First-principles data

Task: estimate the r2SCAN+rVV10//rev-vdW-DF2 result for dissociation of adsorbed Ni(CH₂CHCH₂)₂ into adsorbed Ni(CH₂CHCH₂)(CH₂CHCH) and adsorbed H on Ni-terminated δ-Ni₂Si(100), axes ordered b < a < c, at a N(CH₃)₂ precoverage of 2.9 nm⁻² (slab area 1.05 × 10⁻¹⁴ cm² per cell) (remark: the same calculation in rev-vdW-DF2 missed its lab check on clean surfaces' barriers; the layer rearranges into a higher form than its reference, and a lower one may exist).
Answer: energy of the transition state relative to the gas-phase reactant -1.15 eV